## KZnInCl6 (P312)
DFT-PBEsol results
remark: without LO-TO splitting
top zone-centre optical mode: 273 1/cm

## Mo2RhCo (P4/mmm)
MACE-MPA-0 (machine-learned potential) results
remark: without LO-TO splitting
top zone-centre optical mode: 206 1/cm

## Fe6CGe2 (P-62m)
DFT-r2SCAN results
remark: without LO-TO splitting
top zone-centre optical mode: 437 1/cm

## CoNi3Mn2 (P3m1)
MACE-MPA-0 (machine-learned potential) results
remark: without LO-TO splitting
top zone-centre optical mode: 280 1/cm

## Ti4PbSiN2 (P2/m)
DFT-PBEsol results
remark: without LO-TO splitting
top zone-centre optical mode: 650 1/cm

## CdBe4S2Se3 (I-4m2)
DFT-PBEsol results
remark: without LO-TO splitting
top zone-centre optical mode: 602 1/cm

## ZrMoSi (I4/mmm)
DFT-PBEsol results
remark: without LO-TO splitting
top zone-centre optical mode: 361 1/cm

## VCrPt6 (P-6m2)
DFT-PBEsol results
remark: without LO-TO splitting
top zone-centre optical mode: 211 1/cm

## NiRhTe (F-43m)
DFT-r2SCAN results
remark: without LO-TO splitting
top zone-centre optical mode: 223 1/cm

## BaTl2Se2O8 (R-3m)
HISS+SOC results
remark: without LO-TO splitting
top zone-centre optical mode: 927 1/cm

## ZrMnGe (I4/mmm)
MACE-MPA-0 (machine-learned potential) results
remark: without LO-TO splitting
top zone-centre optical mode: 250 1/cm

## CS14 (R-3m)
MACE-MPA-0+D3(BJ) (machine-learned potential) results
remark: without LO-TO splitting
top zone-centre optical mode: 1511 1/cm